orthorhombic BaGeOF4 (Pbcm, no. 57), at 600 K / DFT (r2SCAN) / 3rd-order/2nd-order force ratio in percent for thermal displacements with classical statistics: 23 / percent of heat-carrying phonon scattering due to four-phonon processes: 17 / Wigner coherence term as a percentage of total κL: 28